DFT results

[DFT (PBE)] Ce3Co3As4 (cerium cobalt arsenide) (I-43d): computed band gap = 0.0 eV
[hybrid DFT (HSE06)] Ba6PbSn2 intermetallic (P-62m): computed band gap = 0.0 eV